First-principles data

## Mn4O3(AsO4)2 in P-1
r2SCAN+U+rVV10 results
formation energy per atom: -1.76 eV per atom

## boron(III) chloride in P63/m
HSE06 results
computed electronic band gap: 5.89 eV